Computed values

compound & space group & case & theory & remark & result \\
\hline
MnNiCl4 & - & sheet & r2SCAN & - & largest local magnetic moment (spin contribution) 4.399 μB \\
platinum(IV) sulfide & #164 & 2D sheet, number of layers: 3 & PBE+D3(BJ) & - & electron band mass 0.37 m_0 \\
(10$\bar{1}$0) C$_2$HfTa surface & #166 & slab thickness = 5.5 Å & rev-vdW-DF2 & doubtful: it includes the strain energy of another functional's geometry & surface energy 4.1 J m⁻² \\
ReSSe & P-3m1 & sheet, 1 layer & PBE+D3(BJ) & - & density of states within about 0.2 eV of the Fermi energy 0.553 states/eV per atom \\